{"compound": "anti-Ruddlesden–Popper Ca4As2O", "space_group": "#139", "method": "r²SCAN", "G_Hill [GPa]": 45.69, "VRH Young's modulus [GPa]": 110.2, "Poisson's ratio (Hill)": 0.206, "aggregate compressional wave velocity VP [km/s]": 6.022, "polycrystalline shear wave velocity [km/s]": 3.665}